First-principles data

InAlMo2O8 in P-3m1 (+1% biaxial strain in the (0001) plane) was studied in HSE06, where its calculated direct band gap equals 4.074 eV.
Ag₂ScF₅ in Immm, orthorhombic (P = 6 GPa) was studied in r2SCAN, where its calculated direct band gap equals 2.051 eV.